DFT results

formula & system & theory & remark & lattice thermal conductivity κ$_L$ at 300 K with the defect modeled as a massless force-constant perturbation [W/(m·K)] \\
\hline
3C-SiC & As interstitial, charge state +5, free-carrier scattering neglected, defect concentration 1 × 10²⁰ cm⁻³ & r2SCAN + T-matrix and Boltzmann transport & this method missed its lab check on dopants that give free carriers; the defect's scattering is probably a little low; may not be converged in the phonon mesh & 266 \\